{"formula": "amorphous indium gallium oxide with an atomic In:Ga ratio of 1:2", "case": "O atom (bonded to 3 Ga at 1.88 to 1.99 Å), no defects, quench #3", "xc": "DFT-r2SCAN", "remark": "such values missed their lab check; a learned potential made the glass", "NQCC C_Q for ¹⁷O [MHz]": 5.46, "electric-field-gradient (EFG) asymmetry η": 0.58}